Calculated properties

| compound | case | method | remark | ΔEsw (switching barrier) [meV per formula unit] |
|---|---|---|---|---|
| Y-doped polar orthorhombic Hf₀.₅Zr₀.₅O₂ (Pca2₁) with Y on 6.25% of cation sites and charge-compensating vacancies on 1.56% of O sites | (001)-oriented film at +3% biaxial strain, single Hf₁₅Zr₁₅Y₂O₆₃ special quasirandom structure, lowest unconstrained polarization-switching path found for 32 formula units | HSE06 on r2SCAN+rVV10 geometries | not checked against measurements; the path passes a structure below both polar states; its saddle is one of uniform reversal | 11.3 |